Cs2Se5 (C2/m) / GGA-PBEsol (remark: doubtful) / hole effective mass (harmonic mean over directions) 0.540 m_e
FrRb2TaTe4 (I-42m) / r2SCAN meta-GGA / hole effective mass (harmonic mean over directions) 0.915 m_e
tin monocarbide (P6_3mc), +1.6% uniaxial strain along [11-20] / optB88-vdW / hole effective mass (harmonic mean over directions) 0.239 m_e / strain energy per atom 2.861 meV atom⁻¹ / uniaxial stress σ (positive in tension) 3.396 GPa
kyanite (Al2SiO5) (P-1), -0.8% uniaxial strain along [100] / GGA-PBEsol / hole effective mass (harmonic mean over directions) 2.428 m_e / strain energy per atom 0.685 meV atom⁻¹ / uniaxial stress σ (positive in tension) -2.646 GPa